DFT results

Formula	Space group	Functional	Result
La3AgAl3Si2	P-62m	r2SCAN	interband contribution to ε_2 at 0.5 eV 37; interband contribution to ε_2 at 0.75 eV 31; interband contribution to ε_2 at 1 eV 39; interband contribution to ε_2 at 1.25 eV 34; interband contribution to ε_2 at 1.5 eV 30; interband contribution to ε_2 at 2 eV 28
Nb3MnFe8	R3m	r2SCAN	resistivity–mean free path product along the worst axis 19.8 ×10⁻¹⁶ Ω m²; transport spin polarization -13 %
ScPd5Al	P4/mmm	r2SCAN	interband contribution to ε_2 at 3 eV 19; interband contribution to ε_2 at 5 eV 6.8
Sr2GeS4	P2_1/m	r2SCAN+SOC	r2SCAN gap with SOC 2.79 eV
La2YbSe4	I-42d	r2SCAN+rVV10	first-neighbor distance r(Yb–Se) 2.96 angstrom; first-neighbor distance r(La–Se) 3.00 angstrom
Y8CAs3Se4	R-3m	r2SCAN	volume-normalized absorption cross section of a small nanosphere in water (400–700 nm) 9.7 μm²/μm³; volume-normalized absorption cross section of a small nanosphere in water (700–1350 nm) 19 μm²/μm³
CuFeBr4	I-4	HSE06	size of the largest magnetic moment inside any iron atomic sphere 3.91 Bohr magnetons; size of the largest magnetic moment inside any bromine atomic sphere 0.12 Bohr magnetons
Ga14AlSn	P4/mmm	r2SCAN	interband contribution to ε_2 at 0.5 eV 138; interband contribution to ε_2 at 0.75 eV 59; interband contribution to ε_2 at 1 eV 62; interband contribution to ε_2 at 1.25 eV 53; interband contribution to ε_2 at 1.5 eV 52; interband contribution to ε_2 at 2 eV 17